DFT results

Calculations on the electron-induced heterolytic cleavage CuCl(C2H4) → Cu(C2H4)⁺ + Cl⁻ in the gas phase with ωB97M-V//ωB97X-D3(BJ) (remark: not checked against measurements) yield a 0 K thermochemical threshold energy of 7.36 eV.